First-principles data

formula; system; functional; result
gaseous GaH(PH3); name: hydrido(phosphine)gallium; ωB97M-V//ωB97X-D3(BJ); "Ga 4p share of the orbital emptied by vertical ionization 35 %; H 1s share of the orbital emptied by vertical ionization 30 %; Ga 4s share of the orbital emptied by vertical ionization 30 %; share of the orbital emptied by vertical ionization that lies outside the free atoms' occupied shells 4 %; root-mean-square radius of the orbital emptied by vertical ionization 1.8 Å"
gaseous GaMe(OAc); name: (acetato)(methyl)gallium; ωB97M-V//ωB97X-D3(BJ); "Ga 4p share of the orbital emptied by vertical ionization 34 %; Ga 4s share of the orbital emptied by vertical ionization 30 %; C 2p share of the orbital emptied by vertical ionization 17 %; O 2p share of the orbital emptied by vertical ionization 7 %; share of the orbital emptied by vertical ionization that lies outside the free atoms' occupied shells 7 %; root-mean-square radius of the orbital emptied by vertical ionization 1.8 Å"